Computed values

compound; symmetry; theory; atomic volume [Å³ per atom]
ClO3PbV; Pnma; DFT (r2SCAN); 16.1
BiNa2Rb; Fm-3m; hybrid DFT (HSE06); 32.4